Calculated properties

1. cubic platinum (#225), Iᵢ defect, alternative low-energy site, I coordinated by 6 Pt, 1.97 Å from the nearest ideal Pt position: r²SCAN (remark: not checked against measurements; run without spin, though r2SCAN would give the crystal moments; the small cell strains the interstitial, raising its energy) ΔE vs. r2SCAN ground-state site (I coordinated by 9 Pt, off-site host Pt), excl. ZPE 0.00 eV
2. tetragonal TiAlN₂ (titanium aluminum nitride) (#141), Clᵢ defect, alternative low-energy site, Cl replacing and ejecting N, neighbours 3 Al + 3 Ti + 5 N, displaced N host atoms, 0.24 Å from closest ideal N position: RPBE on rescaled r²SCAN geometries (remark: not checked against measurements; the small cell strains the interstitial, raising its energy) site energy relative to the r2SCAN ground-state site (Cl with 3 Al, 3 Ti, 5 N neighbours, host N off lattice sites), no zero-point correction 0.10 eV
3. ZrSi2 (Cmcm), interstitial Ar, another low site, Ar takes a site of Si and pushes that atom out, Ar next to 2 Zr and 7 Si, host Si displaced off the lattice sites, 0.66 Å from the nearest ideal Si site: RPBE on rescaled r²SCAN geometries (remark: not checked against measurements) energy relative to the most stable r2SCAN site (Ar with 2 Zr and 7 Si neighbors, host Si displaced off the lattice sites) excluding zero-point energy 0.03 eV
4. MoP (P-6m2), interstitial C, another low site, C next to 1 P and 3 Mo, host P displaced off the lattice sites, 0.95 Å from the nearest ideal P site: PBEsol on rescaled r²SCAN geometries (remark: not checked against measurements) relative energy E_rel with respect to the site most favoured by r2SCAN (C with 3 Mo and 6 P neighbours, no zero-point correction) 0.33 eV